Crystal, Space group, Case, Functional, net magnetization [μB/atom]
tetragonal MgCo4Ge6 (magnesium cobalt germanide), "I-42m, #121", "(100) facet, slab thickness = 9.1 Å", PBEsol, 0.09
orthorhombic Zr-Cr-Fe-Pt compound Zr8Cr2FePt, "C222, #21", -, PBEsol, 0.09
orthorhombic BaCoO3 (barium cobalt oxide), "Cmcm, #63", "(100) facet, slab thickness = 11.4 Å", vdW-DF-C09, 0.38
trigonal AgMnSe2 (silver manganese selenide), "P-3m1, #164", -, PBEsol, 0.99
gamma′-Ni3Al, Pm-3m, "(311) surface, 6.4 Å film", PBEsol, 0.16
SrPdMnGe2, I-4m2, -, LDA+SOC, 0.57
rhombohedral Rh-Co compound Rh3Co4, "R3m, #160", -, PBEsol, 1.07
tetragonal Mn-Ni-Cu compound MnNiCu2, "I4/mmm, #139", -, HSE06, 1.21